First-principles data

[HSE06] β-Si3N4 in P63/m, #176, chromium interstitial (remark: a lower state may be missing; less sure for a partly filled d or f shell; the host's gap may be too narrow; this method missed its lab check): charge-state transition level (2+/+) referenced to the VBM = 1.76 eV, charge-state transition level (2+/+) under the CBM = 4.00 eV, charge-state transition level (+/−) referenced to the VBM = 5.14 eV, charge-state transition level (+/−) under the CBM = 0.62 eV, charge-state transition level (−/3−) referenced to the VBM = 5.34 eV, charge-state transition level (−/3−) under the CBM = 0.42 eV
[r²SCAN] an extra Ca atom in organosilicate glass (SiCOH) with CH2 as a quarter of its bridges, mean over cells' lowest sites (remark: not checked against measurements; the glass is a bond-switching model): charge-state transition level (2+/0) referenced to the VBM = 3.09 eV
[dielectric-dependent range-separated hybrid r2SCAN] Hf_Mo point defect in suspended monolayer 2H-MoSe2 (remark: such values missed their lab check): charge-state transition level (−/2−) referenced to the VBM = 1.82 eV, charge-state transition level (−/2−) under the CBM = 0.61 eV, defect level ε(-1/-2) with respect to the vacuum level = -4.16 eV
[HSE06] 4H-SiC, substitutional boron on the carbon site complexed with substitutional boron on the carbon site, lowest-energy configuration for each charge state (remark: not checked against measurements): charge-state transition level (0/−) referenced to the VBM = 1.15 eV, rate of change with pressure of E_T − E_V for the (0/-1) level = 7 meV/GPa, pressure coefficient of E_C − ε(0/-1) = -5 meV/GPa
[HSE06] N on O's site in amorphous In-Ga-Zn oxide (In:Ga:Zn = 1:2:1), at an O site originally bonded to Ga at 1.86 Å, In at 2.06 Å, In at 2.16 Å (remark: a learned potential made the glass; not checked against measurements, and a related check on crystals missed; one site in one model; may include the glass's own relaxation): charge-state transition level (+/−) referenced to the VBM = 1.81 eV
[r²SCAN] AlN, aluminum–nitrogen divacancy, lowest-energy configuration for each charge state (remark: not checked against measurements): charge-state transition level (0/−) referenced to the VBM = 1.67 eV, rate of change with pressure of E_T − E_V for the (0/-1) level = -24 meV/GPa, pressure coefficient of E_C − ε(0/-1) = 67 meV/GPa
[G0W0 from r2SCAN + r2SCAN relaxation energies] ordered Hf0.5Zr0.5O2 in P21, #4, substitutional tantalum on the hafnium site, ordered phase of the alloy (remark: spin-orbit coupling matters here, and is left out; less sure for a partly filled d or f shell; a charge may not be stable; the host's gap may be too narrow; not converged with the cell's size; not checked against measurements): charge-state transition level (2−/3−) referenced to the VBM = 5.13 eV
[HSE06 + a hydrogenic model with r2SCAN's band mass] α-GeSe, substitutional yttrium on the germanium site (remark: this method missed its lab check): charge-state transition level (+/0) referenced to the VBM = 1.35 eV, charge-state transition level (+/0) under the CBM = 0.01 eV